Y3GaSe2 [Immm, no. 71] by HSE -> calculated energy gap 0.00 eV
CsTlTiF6 [P312, no. 149] by r²SCAN -> formation energy per atom -3.22 eV per atom
Mg2AgAl [Pmmm, no. 47] by r²SCAN -> hyperbolic bandwidth 0.00 eV, average interband contribution to Im(ε) in the 800–2500 nm range 52
C11H13N2O2PS [P-1, no. 2] by r2SCAN+rVV10 -> m*_DOS (electrons) 11 m₀, NC (300 K) 9.3e+20 cm⁻³, energy difference between the first and second conduction bands 0.01 eV, hole effective mass mp* 6.1 m₀, mdh* 6.7 m₀, effective valence band density of states (300 K) 4.3e+20 cm⁻³
BaSiF6 [Fm-3m, no. 225] by r²SCAN -> dE_g/dP 73.9 meV/GPa, calculated hydrostatic deformation potential of the gap (dE_g/dlnV) -3.57 eV, calculated logarithmic volume derivative of the minimum direct bandgap -3.57 eV, inverse volume compressibility 48.3 GPa
Ti4GeTe8 [R3m] by HSE -> maximum absolute site-projected moment within Ti spheres 0.91 μB
IrPSe [Pbca, no. 61] by r²SCAN -> formation energy per atom -0.74 eV per atom
YPt4Sn12 [Im-3] by r²SCAN -> ε″ (interband, 0.5 eV) 106, ε″ (interband, 0.75 eV) 67, ε″ (interband, 1 eV) 49, ε″ (interband, 1.25 eV) 33, ε″ (interband, 1.5 eV) 27, ε″ (interband, 2 eV) 24